## pristine Mo(110), band of the antisymmetric C-H stretch of CH3 bonded to three Mo (the lower in wavenumber of 2 such; one mode per cell) at the reacting site before the step Me* + H* → CH4 (earlier: CH4 dissociates at a bond to H), cell area 1.1 nm²
DFT-PBEsol results
remark: not checked against measurements
absolute IR intensity A per cell (E-field perpendicular to the surface): 0.0 km/mol

## (101) face of α-cristobalite (SiO2) bearing 4.9 single silanols (≡Si–OH) per square nanometre, reaction O-H* + SiMe2Cl2 → O-SiMe2Cl* + HCl (first ligand exchange), 1.63 nm² supercell
transition-state theory on HSE06-D3(BJ)//r²SCAN+rVV10 with a CCSD(T) cluster correction results
remark: r2SCAN+rVV10 missed its lab check on barriers
log10 of the pseudo-first-order rate constant (s⁻¹) for reaction of a free site with the gas at 1 Torr and 100 °C: -5.8
log10 of the pseudo-first-order rate constant (s⁻¹) for reaction of a free site with the gas at 1 Torr and 200 °C: -4.5
log10 of the pseudo-first-order rate constant (s⁻¹) for reaction of a free site with the gas at 1 Torr and 300 °C: -3.7
log10 of the pseudo-first-order rate constant (s⁻¹) for reaction of a free site with the gas at 1 Torr and 400 °C: -3.0
decadic logarithm of the unimolecular rate constant (s⁻¹) for reaction of the adsorbed complex at 100 °C: -1.0
decadic logarithm of the unimolecular rate constant (s⁻¹) for reaction of the adsorbed complex at 200 °C: 1.8